Fe3 cluster on Cu(111), lowest heaped or upright form / r²SCAN+rVV10 / shortest Fe-Fe distance within the cluster 2.27 Å / shortest distance to a surface Cu atom 2.44 Å / net Bader charge on the cluster 0.60 e / net Hirshfeld spin moment on the cluster 9.9 μB / adhesion energy against the free cluster frozen in this shape (positive if bound) 4.85 eV
Fe_3 on Si(111):CH$_3$, one CH$_3$ per outermost Si atom, lowest flat-lying form / r²SCAN+rVV10 (remark: an atom lies within the surface; the lowest form lies wholly beneath the top layer; the flat form isn't level) / shortest Fe-Fe distance within the cluster 2.58 Å / shortest distance to a surface Si atom 2.31 Å / net Hirshfeld spin moment on the cluster 1.9 μB / adhesion energy against the free cluster frozen in this shape (positive if bound) 7.15 eV